First-principles data

| crystal | space group | system | method | remark | result |
|---|---|---|---|---|---|
| HCOOH* dissociation into HCO* and OH* on Mo(321) with 3.0 preadsorbed (CH3)3CN per nm² | - | 1.67 nm² cell | harmonic transition-state theory on r2SCAN+rVV10//rev-vdW-DF2 | the same calculation in rev-vdW-DF2 missed its lab check on clean surfaces' barriers; the layer has a lower arrangement that the search missed; counts from the reactant's rearranged layer; the top may be too high, as its layer is in a higher form than the reactant's; the search may have missed a lower arrangement of the layer; any barrier to entering the layer is left out | decadic logarithm of the reactive sticking coefficient at 300 °C in the absence of blocking by the layer 0.0 |
| Al3Pd2 | #164 | free-standing 0.63 nm thick (11-20) film, 3 atomic layers | RPBE on rescaled r2SCAN geometries | this method missed its lab check on elements' work functions | work function Φ 4.47 eV |
| amorphous In-Ga-O with In:Ga = 1:5 | - | Ga atom (neighbours O at 1.82, 1.87 and 1.91 Å; nearest metal Ga at 2.85 Å; 2.47 Å from the defect) with the most spin in its sphere at an O vacancy holding one H (charge 0; as H on metal; the missing O was bonded to 3 Ga; nearest metals Ga at 1.9 Å, Ga at 1.9 Å, Ga at 2.5 Å, Ga at 3.3 Å and Ga at 3.5 Å) | LAK on r2SCAN geometries | not checked against measurements; a learned potential made the glass; the isotropic part lacks core polarization; this form is never the stable one in HSE06 | Fermi contact term of the ⁶⁹Ga nucleus 2413 MHz; principal hyperfine parameter A_ii(⁶⁹Ga), smallest by absolute value 2333 MHz; intermediate-magnitude principal value of the ⁶⁹Ga hyperfine tensor 2338 MHz; principal ⁶⁹Ga hyperfine coupling constant of largest magnitude 2566 MHz |
| gas-phase dissociative ionization e⁻ + InCl3(NCMe) → InCl2(NCMe)⁺ + Cl + 2 e⁻ | - | NCMe: acetonitrile | CCSD(T)//ωB97X-D3(BJ) | not checked against measurements | 0 K thermochemical limit for the reaction 10.67 eV |
| N-doped monoclinic ZrO2 (P21/c) with N on 3.12% of anion sites and charge-compensating vacancies on 1.56% of O sites | - | clamped to the polar phase's (001) plane at -2% biaxial strain, in its own lowest orientation, Zr32O61N2 cell | GGA-PBEsol | not checked against measurements | energy relative to the polar o-phase (Pca2_1) film -43.2 meV per formula unit |
| PH3 adsorbed on the β-Si3N4(0001) surface bearing 6.0 Cl and 6.0 NH groups per nm² | - | coverage 0.67 per nm², intact | RPBE-D3//r2SCAN+rVV10 | not checked against measurements | E_slab+ads − E_slab − E_ads,free -0.16 eV |
| Pmc21 MgZnO2 doped with 1.3×10^21 cm^-3 Mo on Mg sites (6.25% substitution) | - | ordered alloy, periodic array of neutral dopants, at the undoped r2SCAN lattice, site symmetry 1, no spin-orbit coupling | r²SCAN | not checked against measurements; another form is close in energy, and other methods may prefer it | Fermi energy measured from the bottom of the conduction band 1.108 eV |
| IGZO (InGaZnO4) | #10 | complex formed by fluorine at an interstitial site and lithium at the zinc position, with its cations ordered, net spin 2 μB at charge 0 and 1 μB at charge -1 | HISS | the same atoms are lower as another defect; such values missed their lab check | vertical emission energy for radiative electron capture at charge state 0 0.85 eV; E_abs for electron photoemission to the conduction band from q = -1 (vertical) 3.97 eV; vertical emission energy for recombination of a valence band hole with the defect in charge state -1 0.07 eV; E_opt (vertical), hole photoionization to the valence band from charge 0 3.20 eV |
| gaseous GaCl2(NHtBu) | - | name: (tert-butylamido)dichlorogallium | G0W0@ωB97X-D3(BJ)//ωB97X-D3(BJ) | not checked against measurements | binding energy of the occupied level numbered 20 from the HOMO, degenerate sets counted once 25.0 eV; binding energy of the occupied level numbered 21 from the HOMO, degenerate sets counted once 27.2 eV; binding energy of the occupied level numbered 22 from the HOMO, degenerate sets counted once 27.4 eV; binding energy of the occupied level numbered 23 from the HOMO, degenerate sets counted once 27.4 eV; binding energy of the occupied level numbered 24 from the HOMO, degenerate sets counted once 28.0 eV |
| wurtzite ZnO with Be on 8.33% of the cation sites | - | (0001) film at +1% biaxial strain, one quasi-random Zn44Be4O48 cell, uniform polarization reversal through the layered hexagonal structure | DFT-LDA | not checked against measurements | ferroelectric switching barrier 219.7 meV per formula unit; relative energy of the reversed state (initial state = 0, dopants not redistributed) 0.0 meV per formula unit; c-axis spontaneous polarization, half the polarization change on switching 86.3 μC cm⁻² |
| F on N's site with added H near the interface of Si3N4 on the polar faces of GaN | - | 1.2 Å into the GaN from interface 1, the Ga face, (0001), of GaN against Si3N4 | HSE | one site in one model | total spin moment in charge state +1 0.00 μ_B |
| Ni(EtCp)2 adsorbed on Al/Ni-terminated NiAl(110) precovered with 1.8 CH3CH(CH2)CH3 per nm² | - | 1.64 nm² cell | rev-vdW-DF2 | - | net adsorbate charge (Bader partitioning of the electron density) -0.07 e; ΔWF on adsorption -0.26 eV; highest-frequency harmonic mode of the adsorbate 3153 cm-1 |